Simulation summary

At the DFT (PBE) level, a sheet of TaSe2 (+1.5% uniaxial strain along a shortest lattice vector) shows a mean nearest-neighbour distance of 2.609 Å, a z_max − z_min of the atomic positions of 3.344 Å, a minimum distance from Se to its nearest neighbors of 2.609 Å, a distance from Se to its farthest first-shell neighbor of 2.623 Å and a lateral strain ε_lat (in-plane) of -0.527 %.
At the DFT (PBEsol) level, BaSrZr2O6 (space group Amm2, #38) (shear strain of +3% between the [010] and [001] directions) shows a mean nearest-neighbour distance of 2.195 Å, a minimum distance from Zr to its nearest neighbors of 2.035 Å and a distance from Zr to its farthest first-shell neighbor of 2.190 Å.
At the DFT (PBE) level, TiSi2N4 (space group I-42d, #122) (lattice parameters set to GeSi2N4 values) shows a mean nearest-neighbour distance of 1.771 Å and an average of the 4 shortest interatomic distances from the Ti site of 1.907 Å.
At the DFT (PBEsol) level, LaBiIn2O6 (space group P-3m1, #164) (-2.4% equibiaxial strain in (0001), other strain components zero) shows a mean nearest-neighbour distance of 2.140 Å, a minimum distance from In to its nearest neighbors of 2.069 Å and a distance from In to its farthest first-shell neighbor of 2.125 Å.
According to DFT (PBEsol), AlN (space group F-43m) (on the lattice of GaN) has a mean nearest-neighbour distance of 1.947 Å and an average of the 4 shortest interatomic distances from the Al site of 1.947 Å.
At the r2SCAN meta-GGA level, HfZrNb2O8 (space group P2, #3) (lattice parameters set to HfZrTi2O8 values) shows a mean nearest-neighbour distance of 1.964 Å and an average of the 6 shortest interatomic distances from the Nb site of 2.026 Å.
According to DFT (PBEsol), Ag5In3Sb4 (space group Pmm2, #25) (shear strain of +5.4% between the [001] and [010] directions) has a mean nearest-neighbour distance of 2.925 Å, a minimum distance from Sb to its nearest neighbors of 2.887 Å and a distance from Sb to its farthest first-shell neighbor of 3.670 Å.
At the DFT (PBEsol) level, Cd2ZnS3 (space group C2, #5) (+2% equibiaxial strain in (001), other strain components zero) shows a mean nearest-neighbour distance of 2.424 Å, a minimum distance from S to its nearest neighbors of 2.362 Å and a distance from S to its farthest first-shell neighbor of 2.558 Å.
At the DFT (PBE) level, BaSrTi2O6 (space group R3m) (-3% biaxial strain in the (0001) plane, other dimensions held) shows a mean nearest-neighbour distance of 2.062 Å, a minimum distance from Ti to its nearest neighbors of 1.895 Å and a distance from Ti to its farthest first-shell neighbor of 1.896 Å.
At the DFT (PBEsol) level, WC-type MoN (-3% equibiaxial strain in (10-10), other strain components zero) shows a mean nearest-neighbour distance of 2.114 Å, a minimum distance from N to its nearest neighbors of 2.114 Å and a distance from N to its farthest first-shell neighbor of 2.132 Å.
At the DFT (PBEsol) level, Cr4ZnSiC2 (space group P-6m2, #187) (+1.6% equibiaxial strain in (0001), other strain components zero) shows a mean nearest-neighbour distance of 2.113 Å, a minimum distance from C to its nearest neighbors of 1.934 Å and a distance from C to its farthest first-shell neighbor of 1.988 Å.
At the DFT (PBEsol) level, Cr2O3S3 (space group C2/m) (on the lattice of Mo2O3S3) (remark: doubtful) shows a mean nearest-neighbour distance of 1.943 Å and an average of the 3 shortest interatomic distances from the Cr site of 1.836 Å.
According to r2SCAN meta-GGA, TiWGe (space group P-62m, #189) (+1% equibiaxial strain in (11-20), other strain components zero) has a mean nearest-neighbour distance of 2.604 Å, a minimum distance from W to its nearest neighbors of 2.508 Å and a distance from W to its farthest first-shell neighbor of 2.633 Å.
According to DFT-LDA, SiGe (space group Pmm2, #25) (+3% equibiaxial strain in (001), other strain components zero) has a mean nearest-neighbour distance of 2.416 Å, a minimum distance from Ge to its nearest neighbors of 2.427 Å and a distance from Ge to its farthest first-shell neighbor of 2.478 Å.
At the PBE+D3(BJ) level, PbMnI4 (space group R-3m) (on the lattice of PbCdI4) shows a mean nearest-neighbour distance of 3.091 Å and an average of the 6 shortest interatomic distances from the Mn site of 2.960 Å.
At the DFT (PBEsol) level, TaNb3Co12 (space group Pmm2) (-3.6% uniaxial strain along [010], other dimensions held) shows a mean nearest-neighbour distance of 2.399 Å, a minimum distance from Ta to its nearest neighbors of 2.464 Å and a distance from Ta to its farthest first-shell neighbor of 2.560 Å.
At the DFT (PBE) level, PdNiZn2 (space group P4/mmm, #123) (+1.6% strain along [110], no Poisson relaxation) shows a mean nearest-neighbour distance of 2.559 Å, a minimum distance from Pd to its nearest neighbors of 2.645 Å and a distance from Pd to its farthest first-shell neighbor of 3.058 Å.
At the DFT (PBEsol) level, KYNiO3 (space group Imm2, #44) (lattice parameters set to KYPdO3 values) shows a mean nearest-neighbour distance of 2.087 Å and an average of the 4 shortest interatomic distances from the Ni site of 1.963 Å.
According to DFT (PBEsol), CdZnHg2Te4 (space group P-42m, #111) (+3% strain along [001], no Poisson relaxation) has a mean nearest-neighbour distance of 2.742 Å, a minimum distance from Cd to its nearest neighbors of 2.835 Å and a distance from Cd to its farthest first-shell neighbor of 2.835 Å.
According to DFT (PBE), BaPbF2Cl2 (space group R-3m) (on the lattice of BaCaF2Cl2) has a mean nearest-neighbour distance of 2.769 Å and an average of the 6 shortest interatomic distances from the Pb site of 2.568 Å.
According to DFT (PBEsol), Co3NiSi4 (space group R3, #146) (-3% equibiaxial strain in (0001), other strain components zero) has a mean nearest-neighbour distance of 2.258 Å, a minimum distance from Si to its nearest neighbors of 2.247 Å and a distance from Si to its farthest first-shell neighbor of 2.716 Å.
According to r2SCAN meta-GGA, Zr6FeTe2 (space group P-62m, #189) (shear strain of +0.75% between the [0001] and [11-20] directions) has a mean nearest-neighbour distance of 2.800 Å, a minimum distance from Zr to its nearest neighbors of 2.580 Å and a distance from Zr to its farthest first-shell neighbor of 3.605 Å.
According to DFT (PBEsol), YGaAl2N4 (space group P3m1) (on the lattice of InGaAl2N4) has a mean nearest-neighbour distance of 1.926 Å and an average of the 4 shortest interatomic distances from the Y site of 2.144 Å.
At the DFT (PBEsol) level, D022 VPd3 (space group I4/mmm, #139) (+2.4% equibiaxial strain in (001), other strain components zero) shows a mean nearest-neighbour distance of 2.743 Å, a minimum distance from V to its nearest neighbors of 2.743 Å and a distance from V to its farthest first-shell neighbor of 2.762 Å.
According to DFT (PBEsol), MgCdZnO3 (space group P3m1, #156) (-3% equibiaxial strain in (0001), other strain components zero) has a mean nearest-neighbour distance of 2.120 Å, a minimum distance from Mg to its nearest neighbors of 2.071 Å and a distance from Mg to its farthest first-shell neighbor of 2.087 Å.
At the r2SCAN meta-GGA level, BaCaHf2O6 (space group P4/mmm, #123) (lattice parameters set to BaSrHf2O6 values) shows a mean nearest-neighbour distance of 2.223 Å and an average of the 12 shortest interatomic distances from the Ca site of 2.883 Å.
At the DFT (PBEsol) level, Li2NiW2O8 (space group P-1) (-1.5% biaxial strain in the (010) plane, other dimensions held) shows a mean nearest-neighbour distance of 1.865 Å, a minimum distance from Ni to its nearest neighbors of 1.970 Å and a distance from Ni to its farthest first-shell neighbor of 2.091 Å.
According to DFT (PBEsol), Sc6InN7 (space group R-3m, #166) (+3% equibiaxial strain in (0001), other strain components zero) has a mean nearest-neighbour distance of 2.287 Å, a minimum distance from N to its nearest neighbors of 2.264 Å and a distance from N to its farthest first-shell neighbor of 2.343 Å.
According to DFT (PBEsol), rutile MoO2 (space group P42/mnm) (on the lattice of PtO2) has a mean nearest-neighbour distance of 1.961 Å and an average of the 6 shortest interatomic distances from the Mo site of 2.001 Å.
According to DFT (PBEsol), TaNbC2 (space group P-6, #174) (+2.4% equibiaxial strain in (0001), other strain components zero) has a mean nearest-neighbour distance of 2.176 Å, a minimum distance from C to its nearest neighbors of 2.151 Å and a distance from C to its farthest first-shell neighbor of 2.240 Å.
At the DFT (PBEsol) level, Pt3PdSi4 (space group Pm, #6) (+2% equibiaxial strain in (010), other strain components zero) shows a mean nearest-neighbour distance of 2.442 Å, a minimum distance from Pd to its nearest neighbors of 2.446 Å and a distance from Pd to its farthest first-shell neighbor of 2.942 Å.
At the PBE+D3(BJ) level, NbMoS4 (space group P-6m2, #187) (+3% equibiaxial strain in (0001), other strain components zero) shows a mean nearest-neighbour distance of 2.457 Å, a minimum distance from Mo to its nearest neighbors of 2.441 Å and a distance from Mo to its farthest first-shell neighbor of 2.441 Å.